Computed values

Within HSE06, AgF6U (No. 132) is found to have a calculated VBM–CBM gap of 3.59 eV.
O8SeTe3 (No. 2) was studied in HSE06, where its calculated VBM–CBM gap equals 3.95 eV.
CaGeN2 (I-42d) was studied in HSE06, where its calculated VBM–CBM gap equals 4.00 eV.
La2O5Re (No. 87) was studied in HSE06, where its calculated VBM–CBM gap equals 2.12 eV.
CaAlO(BO3) (Ccc2) was studied in DD-RSH-CAM, where its calculated VBM–CBM gap equals 9.24 eV.
Al2CS (I-42d) was studied in HSEsol, where its calculated VBM–CBM gap equals 2.42 eV.
Ag2BaHg2O4 (No. 125) was studied in HSE06, where its calculated VBM–CBM gap equals 2.04 eV.
Ge2InPd7 (No. 139) was studied in r²SCAN, where its calculated VBM–CBM gap equals 0.00 eV.
Within HSE06, Ag3LiO2 (No. 72) is found to have a calculated VBM–CBM gap of 1.87 eV.
Within an optimally tuned hybrid with spin-orbit coupling, RbAlTe2 (I4/mcm) is found to have a calculated VBM–CBM gap of 2.98 eV.
Within r²SCAN+rVV10, CsMgScTe3 (No. 63) is found to have a calculated VBM–CBM gap of 1.44 eV.
Within r²SCAN+rVV10, AuClO3S (No. 2) is found to have a calculated VBM–CBM gap of 1.26 eV.
ordered Ga0.5Al0.5As0.5P0.5 (No. 160) was studied in G0W0 with spin-orbit coupling, where its calculated VBM–CBM gap equals 2.09 eV.
Within r²SCANh, lanthanum magnesium titanate (No. 14) is found to have a calculated VBM–CBM gap of 4.64 eV.
Within r²SCAN, ScFe10Si2 (C2/m) is found to have a calculated VBM–CBM gap of 0.00 eV.
AsBBa3O3 (No. 194) was studied in HSE06, where its calculated VBM–CBM gap equals 2.25 eV.
Within HSE06, BrI2Rb3 (No. 71) is found to have a calculated VBM–CBM gap of 4.92 eV.
Within r²SCAN, Hf2OZr2 (No. 64) is found to have a calculated VBM–CBM gap of 0.00 eV.
B2F3Gd3O6 (No. 15) was studied in HSE06, where its calculated VBM–CBM gap equals 7.36 eV.
N3Rb3Re (No. 14) was studied in HSE06, where its calculated VBM–CBM gap equals 2.39 eV.
Sc4Ti3O12 (P-1) was studied in HSE06, where its calculated VBM–CBM gap equals 4.53 eV.
Within DD-RSH-CAM with spin-orbit coupling, tetragonal barium tungstate is found to have a calculated VBM–CBM gap of 8.22 eV.
Within G0W0 with spin-orbit coupling, Bi3InS6 (No. 11) is found to have a calculated VBM–CBM gap of 1.49 eV.
As4Ga2Sr3 (No. 15) was studied in HSEsol, where its calculated VBM–CBM gap equals 1.31 eV.